{"formula": "aqueous-phase [Bi(C₂H₃O₂)₂(H₂O)₅]+", "case": "distorted dodecahedral, singlet, ligand bound by 3 carboxyl O; ligand, in any protonation state: acetate", "xc": "ωB97M-V/SMD//B3LYP-D4 with no outer waters", "lowest Wiberg bond order from Bi to the ligand's carboxyl O": 0.28, "highest Wiberg bond order from Bi to the ligand's carboxyl O": 0.40, "lowest Wiberg bond order from Bi to water": 0.14, "highest Wiberg bond order from Bi to water": 0.22}